Simulation summary

Q: What does PBEsol give for monoclinic Ga$_{2}$Al$_{5}$N$_{7}$ (C2/m, #12)?
A: The atomic volume is 8.6 Å^3/atom.

Task: estimate the MACE-MPA-0 (machine-learned potential) result for monoclinic Mn$_{3}$CoP$_{4}$ (Pm, #6).
Answer: atomic volume 11.3 Å^3/atom